{"formula": "ZnCm2Po2O6(SO4)2", "sg": "P-1, #2", "xc": "r²SCAN", "maximum local spin magnetic moment μ_spin within a sphere [μ_B]": 6.37}
{"formula": "Ta7B4C4", "sg": "Immm, #71", "xc": "r²SCAN", "DOS(E_F) (with SOC) [per eV per atom]": 0.17, "atomisation energy per atom including spin-orbit effects [eV per atom]": 7.95}